Crystal, Theory, "d(C_ads–Ru_surf), shortest [angstrom]", Maximum C-C bond length within the adsorbate [angstrom]
cyclopentadiene adsorbed on Ru(10-15), rev-vdW-DF2, 2.19, 1.52